Calculated properties

At the r²SCAN+rVV10 level, GeSi6C7 (No. 160) shows a formation energy of -0.3 eV per atom. At the DFT (PBE) level, LiBiI4 (No. 74) ((001) biaxial strain, ε∥ = +1%, ε⊥ = 0) shows an energy difference ΔE with respect to the unstrained lattice of 0.464 meV atom⁻¹ and an average in-plane stress (σxx + σyy)/2 (tensile > 0) of 0.216 GPa. According to MACE-MPA-0 (machine-learned potential), MnCoPtNi9 (No. 99) (remark: without LO-TO splitting) has a highest Γ-point phonon frequency of 254 cm⁻¹. According to DFT (PBEsol), La2Pd4Ga3Al3 (No. 191) has a N(E) within ~0.4 eV of EF of 0.436 states/eV per atom, a Hill shear modulus of 53.63 GPa, a Hill Young's modulus EH of 139.3 GPa, an elastic stiffness constant C11 of 175.3 GPa, an elastic stiffness constant C12 of 72.52 GPa and an elastic stiffness constant C13 of 84.23 GPa.